DFT results

* Tm4O4(BO3)Cl (space group P2_1/c), S dopant on a Cl site: r2SCAN with HSE06 band edges ZPL (e⁻ capture at q = 0) 4.44 eV, E_rel (e⁻ capture at q = 0) 1.15 eV, mean phonon energy Eph for capture of an electron by the 0 charge state 49 meV, S (Huang–Rhys, lower bound) for e⁻ capture at q = 0 23.6, classical barrier for nonradiative electron capture in the 0 charge state 2.35 eV, PL peak position for radiative electron capture by the 0 charge state 3.29 eV
* ullmannite-type PdSbS (space group P2_13), (110) facet, outermost layer S, subsurface Pd2SbS: r2SCAN E_vac − EF 5.2 eV
* Tm2Ti2O7 (space group Fd-3m), interstitial O: r2SCAN with HSE06 band edges (remark: further charges may be stable; 4f levels left out) trap level Et − Ev (0/2-) 1.05 eV, trap depth Ec − Et (0/2-) 3.36 eV
* LiBa2ReN4 (space group P2_1/m), Li on the Ba site, site 2e at 0.69 0.25 0.42: r2SCAN with HSE06 band edges (remark: further charges may be stable) no. of unpaired electrons for defect charge 0 1, no. of unpaired electrons for defect charge -1 0.00
* TbPO4 (space group I4_1/amd), Mg dopant on a Tb site: r2SCAN with HSE06 band edges (remark: further charges may be stable) unpaired electron count excluding 4f shells at charge 0 1, unpaired electron count excluding 4f shells at charge -1 0.00
* Ag2HgSnSe4 (space group Pmn21), F on Se's site, site 4b at 0.26 0.16 0.37, in the growth that favours it most: r2SCAN+rVV10 with HSE06 band edges midgap formation energy 0.92 eV
* HfGeO4 (space group I41/a), Ge on Hf's site: DD-RSH-CAM trap level Et − Ev (4+/2+) 1.92 eV, trap depth Ec − Et (4+/2+) 5.71 eV, trap level Et − Ev (2+/0) 2.01 eV, trap depth Ec − Et (2+/0) 5.62 eV, trap level Et − Ev (0/2-) 4.48 eV, trap depth Ec − Et (0/2-) 3.15 eV
* Sb2Te2S (space group Pnma), (011) facet, outermost layer Te, subsurface Sb: r2SCAN+rVV10 Te surface-atom displacement along the outward normal, referenced to the slab center -0.08 Å
* Ta2P (space group Pnnm), (010) facet, outermost layer Ta, subsurface TaP: r2SCAN surface formation energy 2.4 J/m^2
* trirutile ZnTa2O6, O vacancy, site 4f at 0.31 0.31 0: r2SCAN with HSE06 band edges (remark: further charges may be stable) trap level Et − Ev (2+/0) 3.35 eV, trap depth Ec − Et (2+/0) 1.12 eV
* Ba2Mg2P3 (space group C2/m), (001) surface, ending in P over Ba and, on the other side, ending in P over Mg and Ba: r2SCAN+rVV10 average surface energy of the two slab faces 0.87 J/m^2, tensile surface stress averaged over both faces and all in-plane directions -0.4 N/m
* BiNiTeO6 (space group P-31c): r2SCAN theoretical minimum direct band gap 0.71 eV, theoretical energy gap including spin-orbit interaction 0.58 eV
* Fe3Si (space group Fm-3m), (111) surface, ending in half a plane of Fe over Fe and Si: r2SCAN half the trace of the surface stress tensor (tensile positive) 0.8 N/m
* monoclinic 6H-perovskite Ba3CaIr2O9, Ba_Ca–Ca_Ba double antisite, charge: 0: r2SCAN close anti-site pair energy 3.38 eV
* Ag2ZnZr2F14 (space group C2/m), (100) facet, outermost layer F (out of AgF3), subsurface AgF2 (out of AgF3) and Zr: r2SCAN F surface-atom displacement along the outward normal, referenced to the slab center 0.02 Å
* VOF2 (space group P1), (010) surface, ending in 2 O over VF, from the bulk band edges: HSE06 E_vac − E_CBM 6.1 eV
* MgMoN2 (space group P63/mmc), (10-10) surface, ending in Mo (out of MoN2) over 2 N (out of MoN2) and 2 Mg: r2SCAN Mo surface-atom displacement along the outward normal, referenced to the slab center -0.15 Å
* BaBiBS4 (space group C2/m), (001) facet, outermost layer 2 S, subsurface B: r2SCAN S surface-atom displacement along the outward normal, referenced to the slab center -0.08 Å
* Zn2OS (space group I-42d), F dopant on a S site: DD-RSH-CAM trap level Et − Ev (1+/0) 3.31 eV, trap depth Ec − Et (1+/0) 0.03 eV
* AgMg2AlSe4 (space group I-42m), Mg on Al's site, in the growth that favours it most: r2SCAN+rVV10 with HSE06 band edges (remark: further charges may be stable) E_f(q = +1, EF = E_VBM) 2.03 eV, E_f(q = 0, EF = E_VBM) 1.14 eV, E_f(q = -1, EF = E_VBM) 1.90 eV
* Zn4MnS5 (space group Cm), (11-4) facet, outermost layer Zn4MnS5, subsurface Zn4MnS5, from the bulk band edges: r2SCAN IP 6.1 eV
* Ba3MgO (space group Pm-3m), (100) facet, outermost layer Ba2O, subsurface BaMg and, on the other side, outermost layer BaMg, subsurface Ba2O: r2SCAN+rVV10 average surface energy of the two slab faces 0.48 J/m^2, tensile surface stress averaged over both faces and all in-plane directions 0.7 N/m
* C (space group Fd-3m), Pd on C's site: DD-RSH-CAM ZPL (e⁻ capture at q = +1) 3.06 eV, E_rel (e⁻ capture at q = +1) 0.29 eV, mean phonon energy Eph for capture of an electron by the +1 charge state 83 meV, S (Huang–Rhys, lower bound) for e⁻ capture at q = +1 3.6, classical barrier for nonradiative electron capture in the +1 charge state 6.47 eV, PL peak position for radiative electron capture by the +1 charge state 2.76 eV
* NaMnF4 (space group P21/c), (001) surface, ending in F over F and NaMn: r2SCAN+U local magnetic moment of the topmost Mn atoms 3.20 μ_B